Calculated properties

A free-standing 3 nm thick (101) film of CuAl2 (space group I4/mcm) (48 atomic layers, both faces Al-terminated and cut 0.34 Å above the next Cu layer, 300 K, current along [1-1-1]) was studied in RPBE on rescaled r2SCAN geometries (remark: not checked against measurements), where its width-normalised ballistic conductance for a chemical potential shift of -0.2 eV equals 23.0 G₀/nm, its width-normalised ballistic conductance for a chemical potential shift of -0.1 eV equals 23.5 G₀/nm, its width-normalised ballistic conductance for a chemical potential shift of +0.1 eV equals 22.0 G₀/nm and its width-normalised ballistic conductance for a chemical potential shift of +0.2 eV equals 22.8 G₀/nm.